Computed values

Zr₂Ta₂Pt₄SiGe₃ (Pm), 1 + 1 superlattice
functional: r2SCAN
mean interatomic distance between zirconium and its 15 nearest neighbouring atoms: 3.048 Å
mean interatomic distance between tantalum and its 15 nearest neighbouring atoms: 3.048 Å